Task: estimate the DFT (PBE) result for LaScSi2O7 (C2).
Answer: polycrystalline shear modulus in the Voigt-Reuss-Hill approximation 55.49 GPa, VRH Young's modulus 146.0 GPa and Voigt-Reuss-Hill Poisson ratio ν_VRH 0.316

Task: estimate the PET-MAD-S 1.6 (machine-learned potential) result for Ta4HfC5 (C2/m).
Answer: polycrystalline shear modulus in the Voigt-Reuss-Hill approximation 144.5 GPa, VRH Young's modulus 363.1 GPa, Voigt-Reuss-Hill Poisson ratio ν_VRH 0.257, isotropic aggregate VP 5.594 km/s, aggregate shear-wave velocity VS 3.200 km/s and Debye temperature from elastic constants 471.4 K
In the lab, Ta4HfC5 (Fm-3m) shows a Young's modulus of 459 GPa (ceramic, hot-pressed, 6.6% porosity).

Task: estimate the MACE-MPA-0 (machine-learned potential) result for Al2GaInO6 (R3).
Answer: polycrystalline shear modulus in the Voigt-Reuss-Hill approximation 98.38 GPa, VRH Young's modulus 252.1 GPa, highest phonon frequency at q = 0 for the cell used in the calculation 671.5 1/cm, GaAlO3–InAlO3 mixing energy (R3c endmembers as reference) 15.21 meV/atom, Voigt-Reuss-Hill Poisson ratio ν_VRH 0.281 and isotropic aggregate VP 7.617 km/s

Q: What does EAM (force field) give for NiPdCoFe (Pmmm)?
A: The polycrystalline shear modulus in the Voigt-Reuss-Hill approximation is 52.61 GPa, the VRH Young's modulus is 141.8 GPa and the Voigt-Reuss-Hill Poisson ratio ν_VRH is 0.348.

Task: estimate the PET-MAD-S 1.6 (machine-learned potential) result for Pt3Au2Cu (C2/m).
Answer: polycrystalline shear modulus in the Voigt-Reuss-Hill approximation 49.28 GPa and VRH Young's modulus 136.0 GPa

Q: What does PET-OMat-S (machine-learned potential) give for In12P6As3Bi2Sb (P1)?
A: The polycrystalline shear modulus in the Voigt-Reuss-Hill approximation is 22.97 GPa, the VRH Young's modulus is 58.96 GPa, the highest phonon frequency at q = 0 for the cell used in the calculation is 289.5 1/cm, the In4P2AsSb–In4P2AsBi mixing energy (Cm endmembers as reference) is 0.453 meV/atom, the Voigt-Reuss-Hill Poisson ratio ν_VRH is 0.283 and the isotropic aggregate VP is 3.769 km/s.

Task: estimate the DFT (PBEsol) result for CuKS2 (Cmcm).
Answer: polycrystalline shear modulus in the Voigt-Reuss-Hill approximation 7.63 GPa, VRH Young's modulus 20.32 GPa, Voigt-Reuss-Hill Poisson ratio ν_VRH 0.331, isotropic aggregate VP 3.535 km/s and aggregate shear-wave velocity VS 1.776 km/s

Q: What does PBE+D3(BJ) give for ordered Al0.5Ga0.5Sb (P-4m2)?
A: The polycrystalline shear modulus in the Voigt-Reuss-Hill approximation is 29.93 GPa, the VRH Young's modulus is 75.53 GPa, the GaSb–AlSb mixing energy (F-43m endmembers as reference) is 3.371 meV/atom, the Voigt-Reuss-Hill Poisson ratio ν_VRH is 0.262, the isotropic aggregate VP is 4.363 km/s and the aggregate shear-wave velocity VS is 2.478 km/s.

Task: estimate the PET-OMat-S (machine-learned potential) result for Pt12Zr2CaLi (I4/mmm).
Answer: polycrystalline shear modulus in the Voigt-Reuss-Hill approximation 74.58 GPa, VRH Young's modulus 196.1 GPa, highest phonon frequency at q = 0 for the cell used in the calculation 346.5 1/cm and CaZrPt6–LiZrPt6 mixing energy (P4/mmm endmembers as reference) 16.50 meV/atom

Task: estimate the Stillinger-Weber (force field) result for Zn12SeSTe10 (P1).
Answer: polycrystalline shear modulus in the Voigt-Reuss-Hill approximation 24.61 GPa, VRH Young's modulus 65.36 GPa, highest phonon frequency at q = 0 for the cell used in the calculation 407.6 1/cm, Zn6SeTe5–Zn6STe5 mixing energy (C2 endmembers as reference) 0.156 meV/atom, Voigt-Reuss-Hill Poisson ratio ν_VRH 0.328 and isotropic aggregate VP 4.162 km/s

Q: What does PET-OMAD-S+D3(BJ) (machine-learned potential) give for TiZr2S3Se3 (R3)?
A: The polycrystalline shear modulus in the Voigt-Reuss-Hill approximation is 32.32 GPa, the VRH Young's modulus is 79.01 GPa, the single-crystal elastic constant C11 is 118.8 GPa, the single-crystal elastic constant C12 is 27.74 GPa, the single-crystal elastic constant C13 is 19.63 GPa and the single-crystal elastic constant C33 is 70.44 GPa.

Task: estimate the PET-OMAD-S (machine-learned potential) result for BAl2InSb2As2 (Amm2).
Answer: polycrystalline shear modulus in the Voigt-Reuss-Hill approximation 30.51 GPa, VRH Young's modulus 78.16 GPa, highest phonon frequency at q = 0 for the cell used in the calculation 487.4 1/cm, BAl3Sb2As2–BIn3Sb2As2 mixing energy (Amm2 endmembers as reference) 14.89 meV/atom, Voigt-Reuss-Hill Poisson ratio ν_VRH 0.281 and hardness (Vickers, empirical estimate) 4.607 GPa

Q: What does PET-OMAD-S+D3(BJ) (machine-learned potential) give for Mo3S5Se (Cm)?
A: The polycrystalline shear modulus in the Voigt-Reuss-Hill approximation is 51.53 GPa, the VRH Young's modulus is 126.8 GPa and the Voigt-Reuss-Hill Poisson ratio ν_VRH is 0.230.

Task: estimate the WC result for ordered Mg2Si0.5Ge0.5 (P4/mmm).
Answer: polycrystalline shear modulus in the Voigt-Reuss-Hill approximation 47.31 GPa, VRH Young's modulus 111.5 GPa, Mg2Ge–Mg2Si mixing energy (Fm-3m endmembers as reference) 0.071 meV/atom, Voigt-Reuss-Hill Poisson ratio ν_VRH 0.178, isotropic aggregate VP 6.896 km/s and aggregate shear-wave velocity VS 4.317 km/s

Q: What does GFN1-xTB (tight binding) give for ordered Sn0.125Si0.875C (F-43m)?
A: The polycrystalline shear modulus in the Voigt-Reuss-Hill approximation is 126.7 GPa, the VRH Young's modulus is 313.2 GPa, the single-crystal elastic constant C11 is 313.0 GPa, the single-crystal elastic constant C12 is 139.8 GPa, the single-crystal elastic constant C44 is 163.5 GPa and the highest phonon frequency at q = 0 for the cell used in the calculation is 751.7 1/cm.

Task: estimate the MACE-MPA-0+D3(BJ) (machine-learned potential) result for ordered Ba0.2Sr0.8O (Immm).
Answer: polycrystalline shear modulus in the Voigt-Reuss-Hill approximation 54.12 GPa, VRH Young's modulus 134.4 GPa, Voigt-Reuss-Hill Poisson ratio ν_VRH 0.242, isotropic aggregate VP 5.500 km/s, aggregate shear-wave velocity VS 3.209 km/s and Debye temperature from elastic constants 404.8 K